Computed values

| compound | symmetry | method | atomic volume [Å³/atom] |
|---|---|---|---|
| Be2MgGd2Si2O10 | P2_1/c | r²SCAN | 10.5 |